optPBE-vdW gives MgPtCuSn (F-43m, #216) a softest optical mode frequency at q = 0 (negative if unstable) of 71.98 1/cm.